DFT results

Crystal; System; Functional; Average Ti–F bond length [angstrom]; Ti–O(H) bond length (avg.) [angstrom]; Average Ti–OH₂ bond length [angstrom]; nHB donated to outer-shell waters; nHB accepted from outer-shell waters
[TiF3(OH)(H2O)2]⁻(aq); six-coordinate octahedral, total spin 1/2; B3LYP-D4/C-PCM with 12 explicit outer waters; 1.945; 1.995; 2.254; 5; 6